Computed values

TM gives VPt2S2Se4 in P-3m1 (no spin) a DOS near E_F (about ±0.4 eV) of 0.597 states/eV per atom.
HSE06+D3 gives C2H12Ga2N2 in P2_1/c, no. 14 (at p = 1.5 GPa) a maximum distance from N to its first-shell neighbors of 1.020 angstrom and a ΔV/V_0 of -10.71 %.
PET-OMat-S (machine-learned potential) gives Fe3Cu4 in R3 (+4.5% biaxial strain in the (10-10) plane) an average volume per atom of 12.4 Å^3/atom.
PBE0 predicts that ordered In0.5Al0.5N in Pmc2_1, no. 26 has a calculated VBM–CBM gap of 3.20 eV. Measurements on In0.5Al0.5N (alloy, wurtzite, P63mc) find an optical gap of 2.56 eV (film, sputtered on sapphire, degenerate n-type 10^20-10^21 cm-3, Burstein-Moss shifted).
GGA-PBEsol gives OPbSe2Si in P2_12_12_1, no. 19 a bulk modulus of 34 GPa.
HSE gives CaSn2S3 in P-3m1 (at 1.5 GPa) a ΔV/V_0 of -2.442 %.
HSE12+SOC predicts that Al4Au3GeLa2 in P-4m2, no. 115 (-2% [100] uniaxial strain) has a DOS near E_F (about ±0.2 eV) of 0.288 states/eV per atom.
SOGGA predicts that AsAuBi in P2_13, no. 198 has an average volume per atom of 23.1 Å^3/atom.